{"formula": "GaAlAsSb", "sg": "Pm, monoclinic", "case": "neutral antisite Al on the As sublattice (Al_{As}) (site 1 of 4), 32-site supercell, all Δμ = 0 relative to the elemental phases", "xc": "DFT-PBE", "remark": "doubtful: it includes the strain energy of another functional's geometry", "ΔEf [eV]": 2.61}
{"formula": "ordered Ti0.5Hf0.5O2", "sg": "Pmma, orthorhombic", "case": "neutral antisite Ti on the Hf sublattice (Ti_{Hf}), 24-site supercell, all Δμ = 0 relative to the elemental phases", "xc": "DFT-PBE", "remark": "doubtful", "ΔEf [eV]": 0.90}